First-principles data

RhPd₃As₈(0001) (space group No. 148), 10.4 Å film; DFT-PBEsol (remark: doubtful: the cells may differ in a second way, such as a distortion that only some of them made, so their differences needn't come from the stated change); DOS near EF (about ±0.2 eV): 0.480 states/eV per atom